Computed values

crystal & space group & method & result \\
\hline
SrAl2S4 & I422 & r2SCAN & C$_{13}$ 19.84 GPa; C$_{33}$ 130.2 GPa; C$_{44}$ 26.32 GPa; isotropic Poisson ratio (VRH) 0.237; longitudinal acoustic velocity (polycrystalline average) 5.231 km/s; S-wave velocity of the polycrystalline material 3.069 km/s \\
Fe$_5$Sn & P4/mmm & PBEsol & C$_{13}$ 149.1 GPa; C$_{33}$ 249.5 GPa; C$_{44}$ 91.84 GPa; maximum local spin moment 2.429 μB; isotropic Poisson ratio (VRH) 0.307 \\
Al4Te2SeS & R3m & rVV10 & C$_{13}$ 12.64 GPa; C$_{33}$ 35.24 GPa; C$_{44}$ 9.30 GPa; isotropic Poisson ratio (VRH) 0.261 \\
InGa$_2$Al$_3$P$_6$ & R3 & PBEsol & C$_{13}$ 40.86 GPa; C$_{33}$ 168.9 GPa; C$_{44}$ 35.82 GPa; isotropic Poisson ratio (VRH) 0.273; H$_V$ (empirical estimate) 6.661 GPa; longitudinal acoustic velocity (polycrystalline average) 6.424 km/s \\
WMn$_2$Ge & P4/mmm & LDA & C$_{13}$ 197.9 GPa; C$_{33}$ 477.4 GPa; C$_{44}$ 87.37 GPa; isotropic Poisson ratio (VRH) 0.332; longitudinal acoustic velocity (polycrystalline average) 5.854 km/s; S-wave velocity of the polycrystalline material 2.936 km/s \\
K$_4$Na$_2$AsBi & P-6m2 & r2SCAN & C$_{13}$ 6.82 GPa; C$_{33}$ 29.77 GPa; C$_{44}$ 8.50 GPa; isotropic Poisson ratio (VRH) 0.234; longitudinal acoustic velocity (polycrystalline average) 3.241 km/s; S-wave velocity of the polycrystalline material 1.909 km/s \\
MgIn$_2$GeN$_4$ & I-42m & PBEsol & C$_{13}$ 123.0 GPa; C$_{33}$ 175.7 GPa; C$_{44}$ 101.3 GPa; isotropic Poisson ratio (VRH) 0.302; longitudinal acoustic velocity (polycrystalline average) 6.285 km/s; S-wave velocity of the polycrystalline material 3.346 km/s \\
Mg$_2$GeS$_4$ & P-3m1 & r2SCAN & C$_{13}$ 30.71 GPa; C$_{33}$ 149.9 GPa; C$_{44}$ 29.01 GPa; isotropic Poisson ratio (VRH) 0.282; longitudinal acoustic velocity (polycrystalline average) 5.760 km/s; S-wave velocity of the polycrystalline material 3.175 km/s \\